DFT results

compound	symmetry	functional	remark	result
orthorhombic Co6AgCu7	Amm2, No. 38	PET-OMat-S (machine-learned potential)	-	shear modulus (Hill average) 47.46 GPa; Young's modulus (Hill average) 129.1 GPa; Poisson's ratio (Hill average) 0.360
monoclinic HfNbCrN3	C2/m, No. 12	MACE-MPA-0 (machine-learned potential)	not the ground state	shear modulus (Hill average) 77.39 GPa; Young's modulus (Hill average) 205.8 GPa; Poisson's ratio (Hill average) 0.330; longitudinal speed of sound in a polycrystal 5.666 km/s; transverse speed of sound in a polycrystal 2.856 km/s; elastic Debye temperature 433.2 K
cubic SmN (samarium nitride)	Fm-3m, No. 225	MACE-MPA-0 (machine-learned potential)	-	shear modulus (Hill average) 104.5 GPa; Young's modulus (Hill average) 254.8 GPa; elastic constant C11 285.3 GPa; elastic constant C12 84.10 GPa; elastic constant C44 107.2 GPa; Poisson's ratio (Hill average) 0.219
orthorhombic Rb3AuBr2	Immm, No. 71	PBEsol	-	shear modulus (Hill average) 6.27 GPa; Young's modulus (Hill average) 16.17 GPa; Poisson's ratio (Hill average) 0.290; longitudinal speed of sound in a polycrystal 2.245 km/s; transverse speed of sound in a polycrystal 1.220 km/s; elastic Debye temperature 118.2 K
monoclinic LaLu3O6	Cm, No. 8	HSE06	-	shear modulus (Hill average) 54.40 GPa; Young's modulus (Hill average) 144.2 GPa; energy of mixing from Lu2O3 and La2O3 in the P-3m1 structure 19.11 meV/atom; Poisson's ratio (Hill average) 0.326; longitudinal speed of sound in a polycrystal 4.810 km/s; transverse speed of sound in a polycrystal 2.447 km/s
TiVIn	I4mm	PET-OMat-S (machine-learned potential)	-	shear modulus (Hill average) 36.38 GPa; Young's modulus (Hill average) 97.59 GPa; energy of mixing from V2In and Ti2In in the I4/mmm structure 46.44 meV/atom; Poisson's ratio (Hill average) 0.342; longitudinal speed of sound in a polycrystal 4.742 km/s; transverse speed of sound in a polycrystal 2.327 km/s
orthorhombic SrFe2NAs	Cmcm, No. 63	PET-OMat-S (machine-learned potential)	-	shear modulus (Hill average) 64.73 GPa; Young's modulus (Hill average) 159.4 GPa; Poisson's ratio (Hill average) 0.231; longitudinal speed of sound in a polycrystal 5.342 km/s; transverse speed of sound in a polycrystal 3.158 km/s; elastic Debye temperature 424.7 K
trigonal CdMn2Br6	P-31m, No. 162	rVV10	-	shear modulus (Hill average) 10.61 GPa; Young's modulus (Hill average) 27.70 GPa; elastic constant C11 54.04 GPa; elastic constant C12 21.33 GPa; elastic constant C13 12.38 GPa; elastic constant C33 28.33 GPa
Y5CN4	R-3m	PET-OMat-S (machine-learned potential)	-	shear modulus (Hill average) 99.32 GPa; Young's modulus (Hill average) 242.7 GPa; elastic constant C11 273.6 GPa; elastic constant C12 87.99 GPa; elastic constant C13 74.32 GPa; elastic constant C33 287.6 GPa
tetragonal Si7C5Ge2	I-4m2, No. 119	PET-OMAD-S (machine-learned potential)	-	shear modulus (Hill average) 89.51 GPa; Young's modulus (Hill average) 225.9 GPa; elastic constant C11 254.7 GPa; elastic constant C12 84.61 GPa; elastic constant C13 120.3 GPa; elastic constant C33 267.9 GPa
monoclinic ScSeS	C2/m, No. 12	PET-MAD-S 1.6 (machine-learned potential)	-	shear modulus (Hill average) 27.22 GPa; Young's modulus (Hill average) 68.02 GPa; Poisson's ratio (Hill average) 0.249; longitudinal speed of sound in a polycrystal 4.620 km/s; transverse speed of sound in a polycrystal 2.669 km/s; elastic Debye temperature 312.0 K
monoclinic SnSi5Ge8	Cm, No. 8	MACE-MPA-0 (machine-learned potential)	-	shear modulus (Hill average) 37.59 GPa; Young's modulus (Hill average) 96.09 GPa; highest zone-centre vibration of the computed cell 331.3 cm⁻¹; energy of mixing from Sn3Ge4 and Si3Ge4 in the C2/m structure 16.13 meV/atom; Poisson's ratio (Hill average) 0.278; Vickers hardness (empirical estimate) 5.676 GPa
orthorhombic Ta7Mo	Cmmm, No. 65	PET-MAD-S 1.6 (machine-learned potential)	-	shear modulus (Hill average) 51.00 GPa; Young's modulus (Hill average) 137.2 GPa; Poisson's ratio (Hill average) 0.345
hexagonal Mg2Ni3As	P63/mmc, No. 194	PET-OMat-S (machine-learned potential)	-	shear modulus (Hill average) 53.67 GPa; Young's modulus (Hill average) 139.0 GPa; elastic constant C11 195.9 GPa; elastic constant C12 72.97 GPa; elastic constant C13 67.18 GPa; elastic constant C33 209.5 GPa
NaYTl2Cl6	R-3	PET-OMat-S (machine-learned potential)	-	shear modulus (Hill average) 5.54 GPa; Young's modulus (Hill average) 14.86 GPa; elastic constant C11 25.59 GPa; elastic constant C12 14.31 GPa; elastic constant C13 10.25 GPa; elastic constant C33 20.80 GPa
Rb2BaCd2SeS3	Cm	PET-MAD-S 1.6 (machine-learned potential)	-	shear modulus (Hill average) 10.47 GPa; Young's modulus (Hill average) 26.26 GPa; highest zone-centre vibration of the computed cell 279.8 cm⁻¹; energy of mixing from Rb2BaCd2Se4 and Rb2BaCd2S4 in the C2/m structure 6.078 meV/atom; Poisson's ratio (Hill average) 0.255; longitudinal speed of sound in a polycrystal 2.810 km/s
Ca6SnSiO2	Fm-3m	SevenNet-l3i5 (machine-learned potential)	-	shear modulus (Hill average) 35.44 GPa; Young's modulus (Hill average) 89.23 GPa; highest zone-centre vibration of the computed cell 298.6 cm⁻¹; energy of mixing from Ca3SiO and Ca3SnO in the Imma structure 8.817 meV/atom; Poisson's ratio (Hill average) 0.259; longitudinal speed of sound in a polycrystal 5.857 km/s
Zr2Co	I4/mcm	MACE-MPA-0 (machine-learned potential)	-	shear modulus (Hill average) 23.59 GPa; Young's modulus (Hill average) 66.44 GPa; elastic constant C11 159.0 GPa; elastic constant C12 125.3 GPa; elastic constant C13 89.07 GPa; elastic constant C33 164.0 GPa
cubic Ir2Si	Fm-3m, No. 225	PET-OMAD-S (machine-learned potential)	-	shear modulus (Hill average) 72.75 GPa; Young's modulus (Hill average) 200.1 GPa; elastic constant C11 458.2 GPa; elastic constant C12 172.6 GPa; elastic constant C44 44.66 GPa; Poisson's ratio (Hill average) 0.376
tetragonal MgTiTa	P4/nmm, No. 129	MACE-MPA-0 (machine-learned potential)	-	shear modulus (Hill average) 27.92 GPa; Young's modulus (Hill average) 74.23 GPa; elastic constant C11 96.60 GPa; elastic constant C12 65.80 GPa; elastic constant C13 65.02 GPa; elastic constant C33 75.90 GPa
monoclinic ScAgTiSeS3	C2/m, No. 12	PET-OMAD-S (machine-learned potential)	-	shear modulus (Hill average) 20.87 GPa; Young's modulus (Hill average) 57.24 GPa; highest zone-centre vibration of the computed cell 360.5 cm⁻¹; energy of mixing from ScAgTiS4 and ScAgTiSe4 in the Imma structure 7.165 meV/atom; Poisson's ratio (Hill average) 0.371; longitudinal speed of sound in a polycrystal 4.841 km/s
monoclinic Cd2HgZn2S5	Cm, No. 8	PET-OMat-S (machine-learned potential)	-	shear modulus (Hill average) 22.33 GPa; Young's modulus (Hill average) 59.32 GPa; highest zone-centre vibration of the computed cell 301.7 cm⁻¹; energy of mixing from Hg3Zn2S5 and Cd3Zn2S5 in the Cm structure 0.254 meV/atom; Poisson's ratio (Hill average) 0.328; longitudinal speed of sound in a polycrystal 4.174 km/s
monoclinic Ga6Te5Se	Cm, No. 8	MACE-MPA-0+D3(BJ) (machine-learned potential)	-	shear modulus (Hill average) 16.93 GPa; Young's modulus (Hill average) 42.52 GPa; Poisson's ratio (Hill average) 0.256
rhombohedral Rb3Ag3As2	R-3m, No. 166	HSE06	-	shear modulus (Hill average) 8.68 GPa; Young's modulus (Hill average) 22.85 GPa; elastic constant C11 33.90 GPa; elastic constant C12 9.93 GPa; elastic constant C13 15.16 GPa; elastic constant C33 40.69 GPa
cubic Ag3AuIn4Sn4	P-43m, No. 215	MACE-MPA-0 (machine-learned potential)	-	shear modulus (Hill average) 13.43 GPa; Young's modulus (Hill average) 37.06 GPa; highest zone-centre vibration of the computed cell 129.6 cm⁻¹; energy of mixing from AgInSn and AuInSn in the F-43m structure 1.572 meV/atom; Poisson's ratio (Hill average) 0.380; longitudinal speed of sound in a polycrystal 2.974 km/s
SnPbSi8Ge8C2	P1	PET-OMat-S (machine-learned potential)	-	shear modulus (Hill average) 44.78 GPa; Young's modulus (Hill average) 111.7 GPa; highest zone-centre vibration of the computed cell 676.9 cm⁻¹; energy of mixing from SnSi4Ge4C and PbSi4Ge4C in the Cm structure 0.925 meV/atom; Poisson's ratio (Hill average) 0.247; longitudinal speed of sound in a polycrystal 5.347 km/s
Cs3RbAu4O4	Imm2	r2SCAN	-	shear modulus (Hill average) 10.73 GPa; Young's modulus (Hill average) 28.49 GPa; energy of mixing from RbAuO and CsAuO in the I4/mmm structure 5.008 meV/atom; Poisson's ratio (Hill average) 0.327; longitudinal speed of sound in a polycrystal 2.439 km/s; transverse speed of sound in a polycrystal 1.236 km/s
Sc6AlN7	C2/m	PBEsol	-	shear modulus (Hill average) 162.4 GPa; Young's modulus (Hill average) 389.4 GPa; Poisson's ratio (Hill average) 0.199; longitudinal speed of sound in a polycrystal 9.978 km/s; transverse speed of sound in a polycrystal 6.118 km/s; elastic Debye temperature 909.9 K
cubic CaMgAgGa	F-43m, No. 216	PET-OMAD-S (machine-learned potential)	-	shear modulus (Hill average) 18.63 GPa; Young's modulus (Hill average) 49.47 GPa; elastic constant C11 61.49 GPa; elastic constant C12 40.89 GPa; elastic constant C44 27.69 GPa; Poisson's ratio (Hill average) 0.327
trigonal MgPb2S3	P-3m1, No. 164	PET-MAD-S 1.6 (machine-learned potential)	-	shear modulus (Hill average) 31.04 GPa; Young's modulus (Hill average) 79.69 GPa; elastic constant C11 92.38 GPa; elastic constant C12 39.77 GPa; elastic constant C13 46.12 GPa; elastic constant C33 106.0 GPa
orthorhombic GaAl4PAs4	Imm2, No. 44	PET-MAD-S 1.6 (machine-learned potential)	-	shear modulus (Hill average) 41.38 GPa; Young's modulus (Hill average) 103.5 GPa; Poisson's ratio (Hill average) 0.251; Vickers hardness (empirical estimate) 6.248 GPa; longitudinal speed of sound in a polycrystal 5.746 km/s; transverse speed of sound in a polycrystal 3.313 km/s
orthorhombic LaIrZn	Imma, No. 74	PET-OMAD-S (machine-learned potential)	-	shear modulus (Hill average) 28.46 GPa; Young's modulus (Hill average) 79.18 GPa; Poisson's ratio (Hill average) 0.391; longitudinal speed of sound in a polycrystal 3.680 km/s; transverse speed of sound in a polycrystal 1.558 km/s; elastic Debye temperature 197.5 K